Calculated properties

crystal & case & functional & quadrupole coupling eQVzz/h of ⁶⁹Ga [MHz] & net spin on the atom (in its Voronoi cell) [electrons] \\
\hline
hexagonal gallium mononitride & B_{Ga}-In_{Ga} complex, charge +1, spin 1/2, about C1 symmetry, nucleus: Ga with 4 N at 1.93 to 1.95 Å, 1.93 Å from the atom with the most spin, the higher in isotropic coupling's size of 2 such & r²SCAN on HSE06 geometries & 12.5 & -0.006 \\